Simulation summary

Task: estimate the DFT (r2SCAN) result for a 2D sheet of monoclinic Hf1 S8 Ti2 Zr1 [C2/m] (1-layer-thick film).
Answer: hole mass (harmonic mean over directions) 0.215 m_e

Task: estimate the DFT (LDA) result for monoclinic Cl6 Mg1 V2 [C2/m] (remark: not the ground state; doubtful).
Answer: hole mass (harmonic mean over directions) 4.913 m_e

Q: What does vdW-DF3-opt2 give for tetragonal Fe2 Hf4 Pd1 Pt1 Sb4 [I$\bar{4}$] (remark: doubtful)?
A: The hole mass (harmonic mean over directions) is 1.264 m_e.

Q: What does rVV10 give for BiSbSe3 [Pmn21]?
A: The hole mass (harmonic mean over directions) is 0.758 m_e.